r2SCAN gives Cl on the Ru site at the Σ3 (111)[1$\bar{1}$0] symmetric tilt grain boundary of CsCl-type RuAl (6.49 solute atoms per nm²) (remark: the solute changed the boundary's structure) a shortest Cl-Al distance of 2.49 Å, a shortest Cl-Ru distance of 2.66 Å, a Bader charge of the Cl solute of -0.84 e and an expansion normal to the boundary, relative to the clean one of 1.35 Å. r2SCAN+rVV10 predicts that the reaction P-O + NH3 → P-NH2 + H-O of one molecule with one P-O bond in phosphosilicate glass (PSG) with P:Si = 1:8 (Si$_{32}$P$_4$O$_{74}$ model) (at one 1.59 Å bond picked for a low transition state, with the attacked P bonded to 4 O, and the leaving O to 2 P at an angle of 132° to the bond, in the product) (remark: the glass is a bond-switching model) has a distance from the attacked P to the leaving O of 3.88 Å, a distance from the attacked P to the molecule's N of 1.66 Å, a distance from the molecule's N to the transferred H of 1.69 Å and a distance from the leaving O to the transferred H of 1.01 Å. PBEsol gives wurtzite GaN with germanium substituted on 18.8% of cation sites and a compensating cation-vacancy concentration of 6.25% of cation sites (stress-free, one quasi-random Ga36Ge9N48 cell, single domain) (remark: the same calculation in r2SCAN+rVV10 missed its lab check) a piezoelectric constant d33 of 3.0 pm/V, a piezoelectric constant d31 of -1.6 pm/V, a piezoelectric constant d15 of -3.5 pm/V and a piezoelectric constant d33,f of a clamped film (along c) of 2.25 pm/V. LAK on r2SCAN geometries gives an O atom (bonded to 1 In and 3 Ga; 3.75 Å from the defect) at an O vacancy (charge +2; the missing O was bonded to 1 In and 2 Ga; nearest metals Ga at 2.1 Å, In at 2.1 Å, Ga at 2.2 Å, Ga at 2.6 Å and Ga at 3.4 Å) in amorphous In-Ga oxide (In:Ga = 1:2) (remark: such values missed their lab check; a learned potential made the glass; includes a lasting rearrangement of the glass) a quadrupole coupling C_Q of ¹⁷O of -2.29 MHz. r2SCAN-D4//ωB97X-D3(BJ) predicts that the gas-phase dissociative electron attachment e⁻ + Hf(iPr)(OMe)3 → Hf(OMe)3 + iPr⁻ (remark: not checked against measurements) has a thermochemical threshold energy at 0 K of 3.11 eV. scalar-relativistic LDA gives a neutral As atom interacting with a neutral Os atom in vacuum (lowest electronic state found, relative to the separate atoms) (remark: not checked against measurements) an interaction energy (0.8 Å apart) of 499.7 eV and an interaction energy (0.9 Å apart) of 304.0 eV. ωB97M-V/SMD//B3LYP-D4 predicts that the aqueous cleavage of the Si-O bond of Si(CH2SiH3)(OH)2-OSiH3 (a cluster model of a low-k film or a silane's monolayer) by acid hydrolysis with H3O⁺ (3 further explicit waters, etchant at 1 mol/L, an alternative to the lowest path found, direct path with no adduct) (remark: this method missed its lab check; probably too high, as the hydronium must stay beside the bond) has a Gibbs energy barrier at 25 °C (largest rise from the reactants or any minimum reached first) of 98.5 kJ/mol. HSE06 predicts that an adatom of Ge on free-standing monolayer 2H-MoS2 (remark: not checked against measurements) has a binding energy of the free neutral atom to the sheet (positive if bound) of 0.93 eV.